Relaxed structures from a DFT study of an As vacancy near the interface of Al2O3 on In-terminated InAs(001)

They can include metastable forms and reference structures, such as a clean host or a free molecule. Learned potentials proposed many of the starting structures, and made any amorphous part.

A periodic cell (Al124As79H4In96O208, charge -3), relaxed in HSE06:
511
Lattice="12.2171 12.2171 0 -12.2171 12.2171 0 -0.1269 -0.2775 28.9809" pbc="T T T"
In 3.303 5.453 0.037
In 3.316 17.673 0.038
In 2.687 12.357 0.318
In -9.53 12.379 0.353
In 6.364 8.708 0.476
In -5.906 8.804 0.528
In -3.301 6.119 0.553
In -0.284 9.028 0.592
In -2.928 11.813 0.645
In -6.054 15.209 0.609
In -3.205 18.338 0.626
In -0.235 21.154 0.577
In 9.337 11.72 0.672
In 6.154 15.238 0.688
As 1.43 4.183 1.48
As 1.419 16.401 1.456
As 4.498 7.303 1.652
As 4.478 19.543 1.662
As 1.484 10.559 1.81
As 4.421 13.66 1.849
As 1.46 22.777 1.806
As -1.449 13.547 1.896
As 10.754 13.53 1.902
As -7.785 13.678 1.881
As 7.454 10.54 2.004
As -4.776 10.613 2.006
As -1.607 7.359 2.079
As -4.62 16.748 2.135
As 7.558 16.805 2.176
As -1.545 19.582 2.191
In 3.041 8.934 3.229
In 3.012 21.167 3.235
In 0.078 5.786 3.271
In 2.887 15.185 3.326
In 2.908 2.987 3.367
In -3.154 9.012 3.426
In 5.918 12.106 3.432
In 9.159 15.113 3.386
In 0.069 17.901 3.369
In 5.954 6.007 3.497
In 0.044 12.05 3.476
In -6.25 12.165 3.504
In -3.026 15.101 3.457
In 5.913 18.271 3.534
In -3.155 21.209 3.488
In 0.027 24.266 3.475
As 1.522 7.415 4.796
As 1.514 19.632 4.814
As -1.516 4.401 4.898
As -7.761 10.491 4.867
As -1.575 10.503 4.87
As 4.481 10.455 4.877
As 1.548 13.614 4.917
As 7.549 13.608 4.88
As 4.4 16.662 4.935
As -1.581 22.759 4.943
As -4.709 7.554 4.974
As -4.538 13.532 4.987
As -10.725 13.63 4.956
As -7.748 16.629 4.964
As -4.659 19.676 5.003
As -1.409 16.435 5.055
In -3.109 5.975 6.375
In 0.026 9.018 6.373
In -9.216 12.05 6.436
In 2.931 11.96 6.44
In 9.062 12.069 6.433
In -6.109 15.103 6.435
In 5.982 15.12 6.417
In -3.068 18.046 6.397
In -0.054 21.136 6.38
In -0.071 2.893 6.482
In 2.991 5.991 6.469
In 6.034 9.008 6.47
In -6.226 9.059 6.493
In 2.954 18.205 6.511
In -2.932 12.014 6.63
In 0.023 14.808 6.739
As -1.618 7.521 7.896
As -7.691 13.585 7.949
As 4.46 13.584 7.93
As 7.55 16.666 7.897
As -1.604 19.645 7.931
As 1.439 22.728 7.907
As 1.431 4.454 7.978
As 4.523 7.497 8.004
As -4.73 10.564 7.983
As 7.535 10.572 7.987
As 1.224 10.718 7.987
As 10.578 13.6 7.968
As -4.554 16.551 8.006
As 1.454 16.669 7.994
As 4.522 19.706 7.994
In -1.12 12.988 8.605
In 2.911 9.181 9.299
In -9.238 15.12 9.449
In -3.143 21.191 9.436
In -0.1 24.25 9.432
In -0.159 5.973 9.455
In -3.126 9.089 9.474
In 5.99 12.124 9.501
In -2.988 14.928 9.539
In 2.897 15.078 9.525
In 9.041 15.157 9.466
In -6.13 18.114 9.47
In -0.153 18.083 9.521
In 6.051 18.157 9.504
In 3.01 21.277 9.461
In -6.172 12.117 9.556
As -1.553 10.848 10.658
As 1.452 7.557 10.796
As 1.184 13.501 10.767
As 1.477 19.673 10.865
As 1.404 1.379 10.965
As -1.658 4.412 11.048
As -4.634 7.493 11
As -7.753 10.603 11.045
As 4.41 10.629 10.986
As 7.535 13.667 11.031
As -7.721 16.617 11.001
As 4.512 16.585 10.999
As -4.657 19.691 11.015
As -1.614 22.733 10.958
As -4.749 13.708 11.114
As -1.691 16.636 11.14
In -0.063 9.213 12.15
In 2.895 6.011 12.332
In 5.964 9.045 12.424
In -3.123 12.071 12.394
In 2.839 12.28 12.413
In 2.938 18.149 12.42
In 0.003 21.187 12.366
In -0.139 2.831 12.545
In -6.2 9.014 12.496
In 9.086 12.085 12.455
In -0.077 15.017 12.499
In -3.113 6.021 12.587
In -9.27 12.178 12.554
In 6 15.14 12.636
In -3.142 18.222 12.641
In -6.275 15.141 12.681
As -1.367 7.606 13.774
As 1.403 4.476 13.934
As 4.345 7.534 13.87
As 1.395 10.607 13.899
As 7.458 10.647 13.911
As -4.727 10.658 13.928
As 4.378 19.72 13.925
As 1.405 16.647 14.001
As -1.412 19.728 13.954
As 1.405 22.768 13.96
As -1.58 13.444 14.142
As -4.737 4.538 14.178
As 10.643 13.436 14.166
As 4.41 13.604 14.159
As -4.792 16.76 14.219
As -7.819 13.61 14.252
In -2.993 9.159 15.124
In 9.189 9.187 15.166
In -3.463 14.78 15.345
In 8.755 14.792 15.357
In 3.109 3.305 15.509
In -0.027 6.037 15.457
In -9.278 9.145 15.516
In 2.92 9.188 15.453
In 3.178 15.501 15.509
In 5.667 6.031 15.584
In -0.018 18.157 15.576
In 5.753 18.223 15.611
H -3.928 7.709 15.67
In -0.214 11.675 15.656
In -6.334 11.878 15.695
In 5.854 11.896 15.669
H -3.94 19.931 15.71
In -0.207 23.877 15.687
O -5.028 13.541 15.999
O 7.178 13.544 15.997
O -7.495 10.082 16.142
O 4.703 10.107 16.116
O -1.227 9.918 16.255
O -1.239 22.144 16.283
O 3.959 5.023 16.473
O 4.032 17.222 16.486
O -1.352 5.192 16.673
O -5.827 7.554 16.91
O 6.35 7.566 16.867
O -1.265 17.418 16.927
O 1.352 6.729 16.975
O 1.412 18.928 17.004
O 3.728 7.711 17.126
Al -7.058 8.755 17.226
Al 5.122 8.766 17.193
O 8.253 9.833 17.247
O -11.06 12.29 17.212
O 1.138 12.312 17.214
O 3.768 19.913 17.215
O 2.336 2.632 17.337
O -3.904 9.823 17.266
O 2.401 14.845 17.348
O -3.298 14.882 17.407
O 8.919 14.864 17.407
Al 2.993 6.107 17.542
Al 7.921 8.084 17.548
O 1.744 9.655 17.451
Al 3.048 18.292 17.542
O 1.733 21.841 17.482
O -2.474 7.738 17.621
Al -4.26 8.091 17.571
Al -2.432 5.96 17.722
O -2.499 19.981 17.673
O -0.781 1.788 17.799
O -4.067 5.321 17.799
Al -1.487 9.211 17.839
Al -4.952 13.575 17.76
Al 7.24 13.56 17.761
O -0.744 14.091 17.816
Al 0.899 1.678 17.926
O -6.198 12.289 17.925
O 5.985 12.288 17.92
Al 0.931 13.925 17.927
O -4.038 17.573 17.913
Al -2.414 18.22 17.87
Al -1.465 21.413 17.861
Al 1.342 8.1 18.103
Al 1.356 20.285 18.148
Al -10.369 11.151 18.366
Al 1.835 11.168 18.358
O -3.548 12.689 18.442
O 8.637 12.665 18.444
Al -4.011 3.768 18.549
Al 8.652 10.94 18.527
Al -3.549 10.966 18.527
O -6.51 9.628 18.609
O 5.631 9.614 18.609
Al -3.999 15.987 18.573
Al -2.228 13.988 18.7
Al 9.957 13.957 18.704
O -5.492 15.005 18.723
O 6.712 15 18.722
O -1.791 10.674 18.802
O 10.412 10.653 18.813
O 2.582 4.895 18.936
O -0.21 8.487 18.897
O -8.799 11.481 18.896
O 3.395 11.51 18.919
O -0.218 20.656 18.923
Al 2.893 3.154 18.952
Al -7.12 11.245 18.977
Al 5.068 11.24 18.972
Al 2.945 15.374 18.964
O 2.633 17.119 18.955
O 2.401 7.375 19.316
O -4.649 7.714 19.305
O 7.491 7.749 19.265
O 5.535 17.345 19.44
O -6.7 17.366 19.396
O 2.375 19.606 19.402
O -2.211 5.87 19.468
O 1.564 2.134 19.592
O 1.606 14.369 19.599
O -2.19 18.154 19.62
O -3.039 3.022 19.849
Al -5.838 6.521 19.887
Al 6.398 6.507 19.883
O 0.776 11.543 19.869
O -11.444 11.551 19.856
O -2.974 15.283 19.855
O -4.182 10.24 19.953
O 8.026 10.209 19.957
Al -6.458 15.771 19.996
Al 5.806 15.758 20.046
Al -1.03 11.522 20.146
Al 11.182 11.515 20.149
O -8.017 14.875 20.053
O 4.235 14.868 20.092
Al 6.549 9.149 20.169
Al -5.65 9.187 20.195
O 0.205 6.205 20.326
O -1.589 13.165 20.294
O 10.598 13.153 20.301
Al 1.918 5.732 20.402
O -6.94 7.837 20.36
O 5.265 7.807 20.386
Al 1.968 17.95 20.433
O 0.232 18.376 20.409
O -0.707 3.408 20.474
Al -1.101 5.06 20.542
Al -0.574 7.855 20.547
Al 3.558 7.91 20.538
O -0.649 15.6 20.559
Al -1.079 17.236 20.592
Al -0.575 20.031 20.577
Al 3.571 20.15 20.575
O -6.671 10.833 20.745
O 5.538 10.802 20.749
Al -3.157 6.644 20.802
O -2.318 8.182 20.935
Al 0.8 2.815 21.025
Al -3.11 18.783 21.034
Al 0.882 15.028 21.059
O -2.315 20.346 21.07
O -4.747 6.077 21.224
O 2.986 9.423 21.229
O -9.2 9.462 21.235
O -4.752 18.286 21.266
Al -2.141 2.395 21.351
Al 8.915 9.72 21.432
Al -3.298 9.761 21.425
Al -10.682 12.205 21.379
Al 1.539 12.161 21.395
Al -2.102 14.604 21.37
O 1.66 4.262 21.543
O 3.073 6.52 21.503
O 10.598 10.536 21.515
O -1.62 10.557 21.524
O -5.622 15.831 21.53
O 3.146 18.725 21.522
O 3.292 12.317 21.62
O -8.929 12.359 21.593
Al 4.231 13.874 21.646
O 6.708 15.787 21.572
O 1.783 16.451 21.58
O 5.92 13.299 21.669
O -6.298 13.39 21.73
Al -7.991 13.93 21.653
O -2.125 5.549 21.868
O -4.846 8.812 21.92
O 7.353 8.788 21.932
Al -8.112 10.732 21.893
Al 4.083 10.665 21.905
O 0.332 20.524 21.949
O 0.301 8.301 21.951
O -2.09 17.621 22
O 0.798 1.422 22.093
O 0.852 13.622 22.109
Al 6.591 11.723 22.232
O 8.268 11.151 22.345
Al -5.601 11.857 22.29
O -3.427 13.868 22.304
O 8.765 13.876 22.342
O 0.852 10.94 22.445
O -3.957 11.178 22.363
O 0.846 23.188 22.418
Al 1.668 9.339 22.505
Al 1.686 21.61 22.478
Al 7.078 14.378 22.603
Al -5.101 5.139 22.686
Al -5.078 14.565 22.704
Al -5.241 17.312 22.696
O -1.259 2.986 22.919
O 3.846 14.944 22.935
O -8.559 14.986 22.887
O 5.206 5.156 23.036
Al 3.985 6.416 22.984
O -1.187 15.212 23.006
O 5.332 17.374 23.015
Al 4.099 18.63 22.974
Al -0.785 10.766 23.087
Al -0.783 22.999 23.074
O -7.352 7.927 23.19
O 4.841 7.883 23.206
O 5.356 10.913 23.153
O -6.852 10.997 23.16
Al 1.469 4.572 23.33
O 0.106 5.621 23.405
Al 6.557 8.103 23.372
Al -5.643 8.165 23.371
Al -3.222 12.427 23.445
Al 8.976 12.399 23.442
Al 1.692 16.781 23.384
O 0.313 17.833 23.439
O -3.751 4.331 23.517
O -1.343 12.437 23.504
O 10.844 12.436 23.493
O -4.128 16.163 23.479
Al -0.169 1.716 23.643
Al -1.793 4.969 23.576
O 3.008 10.381 23.591
O -9.212 10.454 23.583
Al -1.415 17.172 23.624
Al -0.106 13.899 23.661
Al 0.014 7.437 23.806
O 1.81 8.203 23.811
O -5.003 12.847 23.824
O 7.16 12.771 23.783
Al 0.136 19.7 23.8
O 1.841 20.49 23.788
O -4.951 6.623 23.928
Al -7.575 15.939 23.934
Al 4.831 15.94 23.933
O -4.934 18.765 23.938
O 2.799 5.552 24.049
O 2.979 17.819 24.101
O -0.701 9.371 24.157
O -6.157 14.949 24.215
O 6.376 15.039 24.185
O -0.672 21.632 24.168
O 1.034 3.149 24.27
O -1.762 6.734 24.29
O 1.16 15.356 24.28
O -1.578 18.959 24.255
Al -7.961 11.34 24.434
Al 4.268 11.266 24.439
O 6.611 9.036 24.944
O -5.626 9.081 24.961
O -3.259 11.326 24.951
O 8.94 11.323 24.952
O 4.474 12.856 25.043
Al -3.894 3.603 25.116
Al 2.657 9.141 25.067
Al -9.578 9.228 25.058
O -7.77 12.9 25.094
O 0.644 13.114 25.236
Al -3.854 15.846 25.161
O 0.576 0.932 25.251
O -2.168 4.148 25.34
Al -5.789 13.519 25.329
Al 6.512 13.454 25.334
O -2.151 16.457 25.264
Al 7.511 10.422 25.528
Al -4.721 10.485 25.53
O 4.436 4.519 25.587
O 4.521 16.615 25.571
Al 3.337 5.934 25.741
Al -4.985 6.351 25.698
O 0.417 7.545 25.678
Al -4.873 18.594 25.748
O 0.493 19.827 25.68
O 3.562 7.719 25.78
O 4.231 10.098 25.761
O -7.989 10.183 25.756
Al 3.695 18.25 25.795
O 3.497 20.07 25.801
Al 1.288 2.479 25.877
Al -0.244 9.253 25.892
O -4.067 14.247 25.905
O 8.191 14.204 25.904
Al 1.352 14.664 25.884
Al -0.21 21.527 25.896
Al -1.893 6.868 26.007
O 1.439 10.145 25.988
Al -1.705 19.113 25.98
O 1.439 22.441 25.997
Al 5.213 8.401 26.139
Al -7.062 8.485 26.085
O -5.774 11.739 26.211
O 6.455 11.681 26.199
O -4.964 16.826 26.164
O 7.226 16.814 26.15
O -6.623 6.76 26.252
O -0.823 10.902 26.424
Al -11.552 11.823 26.435
Al 0.688 11.767 26.414
O -3.413 19.271 26.429
O -0.835 23.156 26.45
O 5.876 6.852 26.51
O -3.596 7.082 26.469
Al -2.506 11.158 26.56
Al 9.696 11.169 26.559
Al 4.106 13.533 26.629
Al -8.135 13.587 26.672
O 5.655 14.364 26.704
O -9.477 14.571 26.73
O -1.571 8.418 26.833
O -6.597 14.442 26.769
O 2.774 14.521 26.78
Al 5.674 16.137 26.787
Al -6.573 16.24 26.76
Al -1.286 16.277 26.822
Al -1.326 4.037 26.866
O 8.456 9.918 26.92
O -3.809 9.976 26.939
O -0.685 17.932 26.937
O -1.462 20.645 26.869
O 0.198 3.184 27.034
O -0.871 5.738 27.041
O 0.195 15.345 26.987
O 2.248 5.667 27.1
Al 5.126 10.922 27.101
Al -7.096 10.966 27.108
O 2.461 17.932 27.072
Al 0.888 18.844 27.112
Al 0.704 6.622 27.167
Al -3.493 14.003 27.599
Al 8.729 14 27.63
O 5.535 9.348 27.703
O -6.691 9.354 27.671
O 4.047 12.112 27.735
O -2.718 12.424 27.704
O 9.431 12.384 27.745
Al -3.065 20.739 27.733
Al -3.139 8.574 27.757
O -8.169 12.154 27.774
O -2.146 15.119 27.843
O -2.12 2.862 27.925
O -11.251 12.599 28.018
O 0.963 12.559 27.992
H -3.138 5.016 28.069
H -2.821 17.339 28.142
O 5.047 16.448 28.403
O -7.192 16.48 28.403
O 0.884 7.635 28.515
O 0.969 19.761 28.545
In -0.222 2.097 28.844
O 7.535 13.942 28.84
In -0.252 14.284 28.802
O -4.229 7.725 28.912
O -2.184 9.717 28.942
O -4.651 13.852 28.85
O -4.156 19.89 28.887
O -2.142 21.863 28.97
